Calculated properties

Q: What does PET-OMat-S (machine-learned potential) give for InGaScAl3N6 (Cm) (remark: doubtful: the cell and its end members may not have kept one structure)?
A: The energy of mixing ΔE_mix (reference states: InGaAl4N6 and InGaSc4N6, both in space group Cm) is 17.36 meV atom⁻¹.